DFT results

O8 Sr2 Tl3 Y1 (space group P21/m, #11), partner: Pt(111) by DFT (r2SCAN) => W_adh with Pt(111) (DFT, r²SCAN) 1.89 J/m2, Wad/W_coh with Pt(111) (r2SCAN) 0.55, interface energy γ_int with the (111) face of platinum from r²SCAN 0.80 J/m2